Q: What does HSE06+rVV10 on r2SCAN+rVV10 geometries give for one Sr atom on suspended single-layer 1T-HfS2 with a closest-spaced pair of V_S, one per face (remark: not checked against measurements; assumes that the spin changes freely)?
A: The permeation barrier across the sheet, referenced to the landing site is 2.18 eV.

Q: What does r2SCAN+rVV10 give for one O atom on free-standing monolayer h-BN with a four-atom hole (one N and its three neighbours) (remark: r2SCAN+rVV10 missed the one such barrier measured; bonds of the sheet break open; only between two bound sites, not for getting free; leaving the opening costs more)?
A: The activation energy for crossing the sheet from the site where it lands is 0.05 eV and the crossing barrier through the membrane from the deepest minimum is 0.20 eV.

Task: estimate the r2SCAN+rVV10 result for one Cd atom on suspended single-layer 1T-PtSe2 with a closest-spaced pair of V_Se, one per face (remark: not checked against measurements; leaving the opening costs more).
Answer: permeation barrier across the sheet, referenced to the landing site 0.97 eV

Task: estimate the HSE06+rVV10 on r2SCAN+rVV10 geometries result for single Re atom on freestanding monolayer 1H-MoTe2 with an O_Te substitutional defect in the upper face (remark: not checked against measurements; leaving the opening costs more).
Answer: crossing barrier from the upper face to the lower face, with the landed adatom as initial state 1.71 eV and penetration barrier from below, relative to the landing site 0.15 eV

Task: estimate the RPBE on r2SCAN+rVV10 geometries result for one Hf atom on free-standing graphene with a six-atom hole (one ring) whose 6 rim atoms each carry one F (remark: not checked against measurements; a trap on the path costs more to leave).
Answer: permeation barrier across the sheet, referenced to the landing site 0.24 eV

Task: estimate the RPBE on r2SCAN+rVV10 geometries result for one Li atom on free-standing pristine monolayer 1H-MoS2, at 6% biaxial tension (remark: not checked against measurements; assumes that the spin changes freely).
Answer: permeation barrier across the sheet, referenced to the landing site 3.10 eV

Q: What does rev-vdW-DF2 on r2SCAN+rVV10 geometries give for Na on free-standing pristine graphene under +4% biaxial strain (tensile) (remark: not checked against measurements)?
A: The permeation barrier across the sheet, referenced to the landing site is 12.09 eV.

Task: estimate the RPBE on r2SCAN+rVV10 geometries result for one Mg atom on free-standing monolayer 1H-MoSe2 with a vacancy of one Mo and three of its Se neighbours (cut from the upper face) (remark: not checked against measurements; leaving the opening costs more).
Answer: crossing barrier from the upper face to the lower face, with the landed adatom as initial state 0.31 eV and penetration barrier from below, relative to the landing site 0.02 eV